1. Cu3Au-type Zn₃Mn, at the lattice parameters of VZn₃: DFT (PBE) (remark: doubtful) G_VRH 45.71 GPa, Young's modulus (Voigt–Reuss–Hill average) 116.8 GPa, C11 121.5 GPa, C12 70.55 GPa, C44 67.56 GPa, Poisson's ratio (Voigt–Reuss–Hill average) 0.278